Calculated properties

- triclinic Au<sub>2</sub>HfO<sub>5</sub> in No. 2: r²SCAN formation energy -1.44 eV per atom
- ZrMnSi in Pnma: r²SCAN formation energy -0.77 eV per atom
- tetragonal Zn<sub>2</sub>NiO<sub>4</sub> in No. 91: r2SCAN+U formation energy -1.31 eV per atom
- monoclinic LaAg<sub>3</sub>SnO<sub>5</sub> in No. 3: r2SCAN+rVV10 formation energy -1.55 eV per atom